## anatase TiO2:La,Cl (1 La replacing Ti, 1 Cl replacing O, 16-formula-unit cell), most stable of the configurations tested, unstressed, P1 space group, axes in the ideal anatase setting with a ≤ b
PBEsol on r2SCAN+rVV10 geometries results
remark: not checked against measurements
mean Born effective charge Z*_aa of La: 4.34 e
bb component of the Born effective charge tensor averaged over La sites: 4.22 e
mean Z*_cc(La): 5.33 e
mean Born effective charge Z*_aa of Ti: 6.11 e
bb component of the Born effective charge tensor averaged over Ti sites: 5.71 e
mean Z*_cc(Ti): 5.17 e

## Ruddlesden-Popper phase Sr4Ti3O10 with 2 La-for-Sr and 2 Na-for-Sr substitutions per 2 formula units, lowest arrangement found, stress-free, space group Pc, the ideal Ruddlesden-Popper cell's axes a ≤ b
PBEsol on r2SCAN+rVV10 geometries results
remark: not checked against measurements; the Ruddlesden-Popper cell can't hold tilts that may lower it; its symmetry isn't settled
mean Born effective charge Z*_aa of La: 4.28 e
bb component of the Born effective charge tensor averaged over La sites: 4.28 e
mean Z*_cc(La): 3.40 e
mean Born effective charge Z*_aa of Ti: 6.55 e
bb component of the Born effective charge tensor averaged over Ti sites: 6.55 e
mean Z*_cc(Ti): 5.22 e